First-principles data

Compound  System  Method  Remark  ⁹¹Zr dipolar hyperfine term T (A∥ = a_iso + 2T) [MHz]
m-zirconium oxide  native O interstitial, charge -1, spin 1/2, about C1 symmetry, nucleus: Zr with 8 O at 2.07 to 2.36 Å, 2.21 Å from the atom with the most spin  DD-PBE0 on HSE06 geometries  this charge is never the stable one; the isotropic part lacks core polarization  0.45